Calculated properties

LiCu₂MnCl₆ [C2/c] by r2SCAN+U → E_form -1.23 eV/atom
Ti₂NbAu [P4/mmm] by DFT-r2SCAN → E_form -0.28 eV/atom